ordered Mg0.5Zn0.5TiO3 (R3) / RPA@r2SCAN (remark: doubtful: it includes the strain energy of another functional's geometry) / energy relative to the composition-weighted average of ZnTiO3 and MgTiO3 in their R-3 forms: 0.675 meV/atom